Computed values

- Lu1 Mn1 Ru1(2 1 1) slab [Imma, orthorhombic], slab: large: RPBE ΔE_ads(CO) at the RPBE level -2.197 eV
- TiNb5C4 [C2/m], (100) surface: RPBE ΔE_ads(CO) at the RPBE level -3.75 eV
- Hf5 N6 Sc1(1 3 1) slab [C2/m, monoclinic]: RPBE ΔE_ads(CO) at the RPBE level -0.71 eV
- Ca1 Ge2 Ni2(1 0 3) slab [I4/mmm, tetragonal]: RPBE ΔE_ads(CO) at the RPBE level -1.15 eV